Computed values

PET-OMat-S (machine-learned potential) gives BaMg2Cu2 (space group I4/mmm, no. 139) a lowest q = 0 optical phonon frequency ν_opt (minus sign if imaginary) of 90.66 cm^-1. GGA-PBEsol predicts that ScZr4Tl (space group Cmmm, no. 65) (remark: without LO-TO splitting) has a highest optical phonon frequency at Γ of 201 cm^-1. PET-MAD-S 1.6 (machine-learned potential) predicts that CdInAsS (space group R3m) has a K_0 of 56 GPa. RPA@r²SCAN gives KSeBiS (space group Cm, no. 8) (remark: doubtful: it includes the strain energy of another functional's geometry) an E_f of -0.84 eV per atom. HSE12 gives CsRbK2S2 (space group P4mm, no. 99) a calculated E_gap of 3.48 eV. HISS predicts that Sr2CN2F2 (space group P-3m1, no. 164) (remark: without LO-TO splitting) has a highest optical phonon frequency at Γ of 2203 cm^-1. r²SCAN predicts that Ag4Mg2InGa (space group P4/mmm) (remark: without LO-TO splitting) has a highest optical phonon frequency at Γ of 236 cm^-1. optB88-vdW predicts that Mn2CoSn (space group F-43m) (+2.4% uniaxial strain along [111], other dimensions held) has a D(E) averaged from about 0.2 eV below to about 0.2 eV above E_F of 1.336 states/eV per atom, a ⟨v_F⟩ of 2.078 10⁵ m/s, an electron spin polarization in an energy window around E_F of -58.03 % and a maximum atom-resolved spin moment of 3.221 μ_B.